{"compound": "wurtzite-structure AlN containing 16.7 at.% magnesium and 16.7 at.% silicon relative to total cations", "system": "(0001) film, in-plane biaxial strain -1%, a single quasi-random Al32Mg8Si8N48 configuration", "method": "r2SCAN+rVV10", "mean bond length at Si sites [Å]": 1.762}